DFT results

## hydroxylated α-cristobalite SiO₂(101) (4.9 OH/nm², single silanols), etch step (*O)3SiCl + HF(g) + H2O(g) → (*O)3SiF + HCl(g) + H2O(g) (HF replacing Cl, with H2O as the proton's relay), 1.63 nm² cell
HSE06-D3(BJ)//r²SCAN+rVV10 results
remark: not checked against measurements
co-adsorption energy of both molecules before reaction (negative if bound): -1.22 eV
reaction energy (from the separated reactants to the separated products): -0.33 eV
reaction energy (from the separated reactants to the separated products, at the best site found): -0.42 eV

## polar orthorhombic (Pca21) Hf₀.₅Zr₀.₅O₂ with Ni on 9.38% of the cation sites and compensating vacancies on 4.69% of the O sites, stress-free, one quasi-random Zr15Hf14Ni3O61 cell, uniform polarization reversal with oxygen crossing the cation planes, through Pbcm
HSE06 on r²SCAN+rVV10 geometries results
remark: not checked against measurements
switching barrier: 178.3 meV per formula unit

## NbAs (space group I4₁md, no. 109), freestanding 1.18-nm-thick (001)-oriented thin film, 8 atomic layers, unlike faces with the top one Nb-terminated, with 8.3 F atoms/nm² adsorbed in an ordered layer on the top face
r²SCAN results
relaxed interlayer spacing (layers 1 and 2 from the top): 1.013 Å
relaxed interlayer spacing (layers 2 and 3 from the top): 1.952 Å
relaxed interlayer spacing (layers 3 and 4 from the top): 0.995 Å

## removal of O₂CH from gaseous Ir(O₂CH)₂ to leave Ir(O₂CH)
ωB97M-V//ωB97X-D3(BJ) results
remark: not checked against measurements; a ground state's spin is unsure
bond dissociation energy at 0 K: 5.05 eV

## *MoOCl₂ → *MoOCl + *Cl on t-MoSi₂(112) (tetragonal phase, Si-terminated)
optB88-vdW//rev-vdW-DF2 results
remark: the same calculation in rev-vdW-DF2 missed its lab check
activation barrier from the adsorbed reactant: 0.10 eV

## amorphous Ga-Zn oxide (Ga:Zn = 1:5), O atom (bonded to 1 Ga and 3 Zn at 1.90 to 2.02 Å), defect-free, quenched sample 2
r²SCAN with semicore states results
remark: such values missed their lab check; a learned potential made the glass
quadrupole coupling C_Q of ¹⁷O: 1.38 MHz

## amorphous phase of In-Ga-Zn-O with 1:1:4 cation stoichiometry, O atom (of a hydroxyl; neighbours Ga at 1.89 Å (which has 4 O), Zn at 2.05 Å (3 O), Zn at 2.26 Å (5 O); H at 0.976 Å; 0.98 Å from the defect) at interstitial H (charge -1; as a hydroxyl; nearest metals Zn at 2.4 Å, Zn at 2.5 Å, Ga at 2.5 Å, Ga at 2.8 Å and In at 3.2 Å)
r²SCAN results
remark: such values missed their lab check; a learned potential made the glass; it may ionize in a larger cell; metals trap two of the electrons, and in HSE06 such forms are almost never as stable as charge +1; includes a lasting rearrangement of the glass
quadrupole coupling C_Q of ¹⁷O: -5.26 MHz
field-gradient asymmetry η: 0.45

## aqueous [In(OH)3-OSi(OH)3]⁻, before any attack on the bond shown by the dash
ωB97M-V/SMD//B3LYP-D4 results
remark: continuum solvation is poor at so high a charge
In-O Wiberg bond order (bond to the leaving group): 0.47
intrinsic atomic orbital charge on the central In: 1.62 e
intrinsic atomic orbital charge on the leaving O: -1.09 e
HOMO energy: -10.406 eV
LUMO energy (may be a diffuse state): 0.214 eV

## gas-phase ion-pair formation e⁻ + InF3(SMe2) → InF2(SMe2)⁺ + F⁻ + e⁻
B2GP-PLYP-D3(BJ)//ωB97X-D3(BJ) results
remark: not checked against measurements
thermochemical threshold energy at 0 K: 8.57 eV

## surface reaction CH₃CHOH_ads → CH₂CHOH_ads + H_ads on single-crystal Rh(111)
rev-vdW-DF2 results
remark: this method missed its lab check
activation barrier from the adsorbed reactant: 0.52 eV

## ZnGaInO₄ (space group P2/m, no. 10), nitrogen atom occupying an oxygen lattice site (NO), with its cations ordered, on the O site with 2 Ga + 2 Zn neighbours at a mean 1.99 Å, net spin 2 μB at charge +3 and 1 μB at charge +2
r²SCAN results
remark: one charge is never the lowest (negative U); the spin is unsure; such energies were too low in their lab check
vertical emission energy if radiative (electron capture at charge +3): 0.26 eV
vertical photoionization energy (hole release from charge +3): 1.53 eV

## gaseous PtBr(CO)2⁺, singlet, cation of: bromodicarbonylplatinum
ωB97X-D3(BJ) results
zero-point energy: 0.484 eV
lowest harmonic wavenumber: 51 cm-1
highest harmonic wavenumber: 2332 cm-1